DFT results

KNaGeF6 in F-43m, (110) surface, 11.7 Å film | revPBE+D3(BJ) | VBM depth below vacuum 8.2 eV
MgHg2S3 in P3m1, (11-20) surface, 4.1 Å film | LAK (remark: doubtful: it includes the strain energy of another functional's geometry) | surface energy γ 0.3 J/m^2
(10$\bar{1}$0) CuZn surface in #166, d$_{slab}$ = 6.0 Å | SevenNet-l3i5 (machine-learned potential) | surface energy γ 1.1 J/m^2
(001) Ni$_2$Pt surface in #10, d$_{slab}$ = 6.3 Å | PBEsol | mean density of states in a window of roughly ±0.2 eV centred on E$_F$ 1.717 states/eV per atom | spin polarization near the Fermi level -73.18 % | maximum local spin moment 0.853 Bohr magnetons
NbS$_2$ in #194, N$_{i}^{0}$, 24-atom supercell | r2SCAN+rVV10 (remark: doubtful) | mean density of states in a window of roughly ±0.4 eV centred on E$_F$ 0.433 states/eV per atom
zinc-blende InSb in F-43m, neutral Sb vacancy, 32-atom cell, In-rich | PBE | ΔE$_f$ 1.9 eV
(11$\bar{2}$0) CdPbSe$_2$ surface in #166, d$_{slab}$ = 8.3 Å | PW91 | theoretical lowest direct bandgap 1.442 eV
SrPbBa2Ti4O12 in I4/mmm | PBE | theoretical electronic band gap 1.9 eV
Fe3Pt, (111) film, about 9 Å thick, with Ni for the outermost Fe | PBE (remark: doubtful) | spin polarization near the Fermi level -71.70 %
(001) HfO$_4$Zr surface in #14, d$_{slab}$ = 10.8 Å | PBE | electron affinity 2.9 eV
Al$_2$AsP in #6 | r2SCAN0 | theoretical widest gap in the density of states around E$_F$ 2.984 eV | theoretical highest occupied to lowest unoccupied eigenvalue gap 2.984 eV
(11$\bar{2}$0) MgO$_3$Zn$_2$ surface in #156, d$_{slab}$ = 6.5 Å | HSEsol | VBM depth below vacuum 6.8 eV
Si$_2$TiZr in #31 | r2SCAN+D3(BJ) | mean density of states in a window of roughly ±0.2 eV centred on E$_F$ 0.262 states/eV per atom
Al3GaAs4 in P-43m | PBE | density 3.947 g/cm^3 | average nearest-neighbour interatomic distance 2.485 angstrom | lattice parameter a 5.743 angstrom | mean Ga–neighbor distance (4 nearest neighbors) 2.500 angstrom | mean Al–neighbor distance (4 nearest neighbors) 2.483 angstrom
(100) AsMo$_2$P surface in #31, d$_{slab}$ = 5.0 Å | MACE-MPA-0 (machine-learned potential) | surface energy γ 1.7 J/m^2
(001) rock-salt FK surface, d$_{slab}$ = 8.1 Å | r2SCAN | electron affinity 0.4 eV